Within r²SCAN ΔSCF, an O atom (bonded to 3 Ti at 2.18 to 2.19 Å and 2 Zr at 2.27 to 2.36 Å; 2.9 Å from the defect's centre; 1.3 Å outside the electrode's outer plane that the polarization points away from) at H on O's site (1.2 Å outside the electrode's outer plane that the polarization points away from) in a stack of orthorhombic Hf0.5Zr0.5O2 between TiN(111) electrodes with 5.6 more O per nm² (remark: atoms' shifts narrowly missed their lab check; one small model of the interface; the oxide has a head-to-head domain wall) is found to have an O 1s core-level shift relative to the same atom in the defect-free structure of 0.07 eV.
a free-standing (100) slab of antipolar orthorhombic (Pbca) ZrO2 with 4 cation layers (Miller indices referred to a 10.1 × 5.3 × 5.1 Å cell, clean surface) was studied in one-shot HSE06 on r²SCAN+rVV10 orbitals and geometries (remark: not checked against measurements; it may have no barrier to the lower form; only metastable), where its E_surf (mean of both faces) equals 1.7 J m-2 and its energy with respect to the bulk monoclinic (P21/c) phase equals 784.4 meV per cation.
Within RPBE//rev-vdW-DF2, atomic I adsorbed on Co/Si-terminated CoSi(100) precovered with 2.6 acac per nm² (1.56 nm² cell, acac: acetylacetonate) (remark: the same calculation in rev-vdW-DF2 missed its lab check on clean surfaces; the layer rearranges into a higher form than its reference, and a lower one may exist; the clean surface's cell may differ in width) is found to have an adsorption energy penalty vs. the clean surface (positive = weaker binding) of 0.48 eV.
Within r²SCAN with a full core hole, an O atom (neighbours Ga at 1.86 Å (which has 4 O), Zn at 1.92 Å (3 O), In at 2.21 Å (5 O)) in amorphous InGaZnO4 of low density (4.75 g/cm³) (defect-free, quenched sample 8, 1 eV broadening, energy scale calibrated to ZnO's measured peak) (remark: such values missed their lab check; a learned potential made the glass) is found to have an oxygen K-edge XAS onset (0.25 Mb cross-section threshold) of 531.82 eV, an O K-edge XAS centroid (528–548 eV) of 538.42 eV, an energy of the 1st of 4 peaks in the oxygen K-edge X-ray absorption spectrum of 533.2 eV, an O K-edge NEXAFS peak energy (2nd peak out of 4) of 537.0 eV, an O K-edge absorption peak energy (3rd of 4 peaks) of 542.8 eV and an energy of the 4th of 4 peaks in the oxygen K-edge X-ray absorption spectrum of 546.5 eV.
Within r²SCAN, an Au–C defect pair (Au_Si–C_i) in diamond cubic silicon (overall spin moment 0 μB when the defect charge is -1, 1 μB when it is -2) (remark: the same atoms are lower as another defect; the spin is unsure; may be a broken-symmetry spin state; one charge would lose its carrier to a band; from an extrapolated curve; such barriers missed their lab check, and real ones can be far lower) is found to have a classical h⁺ capture barrier (CCD curve crossing, q_initial = -2) of 2.25 eV.
A F–Mn defect pair (F_N–Mn_Ga) in alpha-gallium(III) nitride (charge +1, spin 5/2, about Cs symmetry, nucleus: Mn with 3 N at 2.02 to 2.03 Å and 1 F at 2.29 Å, part of the defect and with the most spin) was studied in HSE (remark: transition-metal guests' couplings missed their lab check; the orbital term is left out, and may be large), where its ⁵⁵Mn isotropic hyperfine coupling constant equals -61.0 MHz and its A_aniso(⁵⁵Mn) (A∥ = A_iso + 2A_aniso) equals -4.83 MHz.
Within r²SCAN, substitutional V solute on the Pt site at a coherent (111) twin boundary in Pt (platinum) [Fm-3m, cubic] (remark: this method missed its lab check; the reference site may not be converged) is found to have a Δγ per 1% of sites (dilute random solution estimate) of -2.4 mJ/m².
N on O's site in rutile GeO2 [P42/mnm] (net spin 0 μB at charge +5 and 1 μB at charge +4, in a metastable form at charge +4) was studied in r²SCAN (remark: it has rearranged away from the named sites; the same atoms are lower as another defect; an unsure charge correction; this method missed its lab check), where its E(+5/+4) - E_VBM equals 1.27 eV and its E_CBM - E(+5/+4) equals 1.23 eV.